First-principles data

DD-PBE0 on HSE06 geometries run on indium gallium zinc oxide [P2/m, #10], Rh_Ga defect, Ga/Zn order: rows, defect charge: +1, electron spin S: 1/2, approx. point group: Cs finished: N↑ − N↓ summed over all Ga atoms = 0.02 electrons, N↑ − N↓ summed over all In atoms = 0.00 electrons, N↑ − N↓ summed over all O atoms = 0.32 electrons, N↑ − N↓ summed over all Rh atoms = 0.65 electrons, N↑ − N↓ summed over all Zn atoms = 0.01 electrons
r²SCAN on HSE06 geometries run on wurtzite GaN [P63mc], vacancy of N next to interstitial H, charge +1, spin 1/2, about Cs symmetry (remark: this charge is never the stable one) finished: N↑ − N↓ summed over all Ga atoms = 0.51 electrons, N↑ − N↓ summed over all H atoms = 0.15 electrons, N↑ − N↓ summed over all N atoms = 0.34 electrons